Calculated properties

Crystal; Symmetry; Case; Functional; Result
tetragonal La2TiIr4P3; P-4m2; -; r2SCAN meta-GGA; density of states within about 0.4 eV of the Fermi level 0.509 states/eV per atom
monoclinic MnFe2Co3Ni6; P2/m; neutral Fe-on-Co antisite defect (next to 4 Co, 2 Fe, 2 Mn and 4 Ni), 24-atom cell; r2SCAN meta-GGA; "density of states within about 0.4 eV of the Fermi level 0.667 states/eV per atom; spin polarisation near the Fermi level -57.15 %; net spin moment of the cell 38.26 μB; largest spin moment on one atom 3.477 μB"
tetragonal Cu2MnGaSe4; I-42m; neutral Ga-on-Cu antisite defect, 32-atom cell; DFT (PBEsol); "density of states within about 0.4 eV of the Fermi level 0.253 states/eV per atom; spin polarisation near the Fermi level 72.08 %; net spin moment of the cell 18 μB; largest spin moment on one atom 3.961 μB"
tetragonal LaRuIn5; P4/mmm; neutral Ru self-interstitial, 28-atom cell; optB88-vdW; density of states within about 0.4 eV of the Fermi level 0.474 states/eV per atom
B2 VRu; Pm-3m; vanadium-site Ni, 1 in 16; r2SCAN meta-GGA; density of states within about 0.4 eV of the Fermi level 1.221 states/eV per atom
tetragonal ZnSc2Ni; P4/mmm; -; r2SCAN meta-GGA; density of states within about 0.4 eV of the Fermi level 0.631 states/eV per atom
Y2Pt3AuGa4; P-4m2; neutral Pt vacancy (5-fold site), 30-atom cell; AM05; density of states within about 0.4 eV of the Fermi level 0.547 states/eV per atom
orthorhombic La2Pd4AuSb3; C222; Sb-site Cd (4-fold site), 1 in 9; HISS; density of states within about 0.4 eV of the Fermi level 0.342 states/eV per atom
cubic Fe11Si5; Pm-3m; Si-site Ru (site 3 of 3), 1 in 10; DFT (PBEsol); "density of states within about 0.4 eV of the Fermi level 0.893 states/eV per atom; spin polarisation near the Fermi level 28.41 %; net spin moment of the cell 27.93 μB; largest spin moment on one atom 2.566 μB"
monoclinic Sr2AgB2S6; C2/m; -; HSE06 hybrid DFT; density of states within about 0.4 eV of the Fermi level 0.073 states/eV per atom
α-SnO; -; Sn-site P, 1 in 16; optB88-vdW; density of states within about 0.4 eV of the Fermi level 0.086 states/eV per atom
monoclinic La3Au2Cu4; C2/m; -; HSE03; density of states within about 0.4 eV of the Fermi level 0.596 states/eV per atom
orthorhombic Ba5Ga2Sb; Fmmm; Ba-site K (4-fold site), 1 in 20; DFT (PBEsol); density of states within about 0.4 eV of the Fermi level 0.951 states/eV per atom
Ba3La6CoCu2; P-31m; -; AM05; density of states within about 0.4 eV of the Fermi level 1.541 states/eV per atom
Mg2WRh3; P4/mmm; Au substituting for Rh (next to 8 Mg and 4 Rh), 1 in 12; r2SCAN meta-GGA; density of states within about 0.4 eV of the Fermi level 0.538 states/eV per atom
orthorhombic TaW3S4Se4; Pmm2; Se-site As (next to 3 W), 1 in 8; GFN1-xTB (tight binding); density of states within about 0.4 eV of the Fermi level 0.498 states/eV per atom